DFT results

Calculations on Al1 Fe4 Ga1 Zr4 (C2/m, monoclinic) with rev-vdW-DF2 (remark: doubtful: it includes the strain energy of another functional's geometry) yield a mixing energy relative to Zr2Fe2Al and Zr2Fe2Ga in the Immm structure of -0.228 meV per atom.